{"formula": "hexagonal NbRe₄N₃", "sg": "P6̄m2, hexagonal", "xc": "r2SCAN", "shear modulus [GPa]": 218, "Young's modulus [GPa]": 552}
{"formula": "InVO₄-I", "xc": "r2SCAN", "shear modulus [GPa]": 41, "Young's modulus [GPa]": 113}
{"formula": "orthorhombic BaBO₃", "sg": "Pnma, orthorhombic", "xc": "r2SCAN", "shear modulus [GPa]": 11, "Young's modulus [GPa]": 32}
{"formula": "tetragonal Nb₈V₂Re₄O₇", "sg": "P4/mmm, tetragonal", "xc": "r2SCAN", "shear modulus [GPa]": 150, "Young's modulus [GPa]": 379}
{"formula": "monoclinic Cs₄SnO₄", "sg": "C2/c, monoclinic", "xc": "r2SCAN", "shear modulus [GPa]": 9, "Young's modulus [GPa]": 23}
{"formula": "triclinic Sn(C₂H₆)(HF)₂F₂·2H₂O", "sg": "P1, triclinic", "xc": "r²SCAN+rVV10", "shear modulus [GPa]": 5, "Young's modulus [GPa]": 13}
{"formula": "InAlO2", "sg": "R-3m", "xc": "r2SCAN", "shear modulus [GPa]": 101, "Young's modulus [GPa]": 253}
{"formula": "cubic HfTaMoTc", "sg": "F4̄3m, cubic", "xc": "r2SCAN", "shear modulus [GPa]": 77, "Young's modulus [GPa]": 207}
{"formula": "orthorhombic NaCaLaZn₃O₆", "sg": "P2₁2₁2₁, orthorhombic", "xc": "r2SCAN", "shear modulus [GPa]": 46, "Young's modulus [GPa]": 114}
{"formula": "trigonal Cu₃₇Ga₉Si₆", "sg": "P3, trigonal", "xc": "r2SCAN", "shear modulus [GPa]": 51, "Young's modulus [GPa]": 136}
{"formula": "Te7S", "sg": "P3221", "xc": "r²SCAN+rVV10", "shear modulus [GPa]": 12, "Young's modulus [GPa]": 31}
{"formula": "rhombohedral LuHfHO₃", "sg": "R3m, rhombohedral", "xc": "r2SCAN", "shear modulus [GPa]": 91, "Young's modulus [GPa]": 238}
{"formula": "hexagonal BaC₆", "sg": "P6₃/mmc, hexagonal", "xc": "r2SCAN", "shear modulus [GPa]": 94, "Young's modulus [GPa]": 232}
{"formula": "beta-Li3TaO4", "sg": "C2/c", "xc": "r2SCAN", "shear modulus [GPa]": 65, "Young's modulus [GPa]": 161}
{"formula": "rhombohedral La₆Mg₂P₃S₄", "sg": "R3̄m, rhombohedral", "xc": "r²SCAN+rVV10", "shear modulus [GPa]": 47, "Young's modulus [GPa]": 117}
{"formula": "hexagonal Zr₂TiO₃", "sg": "P6̄2m, hexagonal", "xc": "r²SCAN+U", "shear modulus [GPa]": 128, "Young's modulus [GPa]": 319}
{"formula": "monoclinic AlS", "sg": "P2/m, monoclinic", "xc": "r2SCAN", "shear modulus [GPa]": 12, "Young's modulus [GPa]": 32}
{"formula": "orthorhombic Ca₃Pd₃Al", "sg": "Cmcm, orthorhombic", "xc": "r2SCAN", "shear modulus [GPa]": 25, "Young's modulus [GPa]": 65}
{"formula": "orthorhombic ZrMoN₂", "sg": "Pnma, orthorhombic", "xc": "r2SCAN", "shear modulus [GPa]": 161, "Young's modulus [GPa]": 407}
{"formula": "trigonal Ge₄S₅", "sg": "P3̄m1, trigonal", "xc": "r²SCAN+rVV10", "shear modulus [GPa]": 19, "Young's modulus [GPa]": 47}
{"formula": "tetragonal AgZn₂GaTe₄", "sg": "I4̄2m, tetragonal", "xc": "r2SCAN", "shear modulus [GPa]": 21, "Young's modulus [GPa]": 56}
{"formula": "ZnGa3Al2As6", "sg": "P-4m2", "xc": "r2SCAN", "shear modulus [GPa]": 36, "Young's modulus [GPa]": 92}
{"formula": "CuSiF6", "sg": "P-1", "xc": "r²SCAN+U", "shear modulus [GPa]": 26, "Young's modulus [GPa]": 65}
{"formula": "trigonal Li₂MgHf₆Zr₃N₁₂", "sg": "P3̄m1, trigonal", "xc": "r2SCAN", "shear modulus [GPa]": 186, "Young's modulus [GPa]": 447}
{"formula": "rhombohedral Y₃Au₃Bi₄", "sg": "R3m, rhombohedral", "xc": "r²SCAN+rVV10", "shear modulus [GPa]": 27, "Young's modulus [GPa]": 70}
{"formula": "CdZnAs2P2", "sg": "C2221", "xc": "r2SCAN", "shear modulus [GPa]": 30, "Young's modulus [GPa]": 77}
{"formula": "cubic Mg₃ZnS₄", "sg": "P4̄3m, cubic", "xc": "r2SCAN", "shear modulus [GPa]": 24, "Young's modulus [GPa]": 63}
{"formula": "cubic Nb₂Ni₃RhZn₂", "sg": "Pn3̄m, cubic", "xc": "r2SCAN", "shear modulus [GPa]": 31, "Young's modulus [GPa]": 87}
{"formula": "orthorhombic Pt₃Ge₂", "sg": "Pnma, orthorhombic", "xc": "r2SCAN", "shear modulus [GPa]": 56, "Young's modulus [GPa]": 153}
{"formula": "MnAlNbO5", "sg": "P-1", "xc": "r²SCAN+U", "shear modulus [GPa]": 59, "Young's modulus [GPa]": 153}
{"formula": "chalcopyrite CdGeAs₂", "xc": "r²SCAN+rVV10", "shear modulus [GPa]": 31, "Young's modulus [GPa]": 80, "experiment": "shear modulus = 28 GPa, Young's modulus = 74 GPa"}
{"formula": "trigonal ZrSnGe₂Se₆", "sg": "P312, trigonal", "xc": "r²SCAN+rVV10", "shear modulus [GPa]": 15, "Young's modulus [GPa]": 38}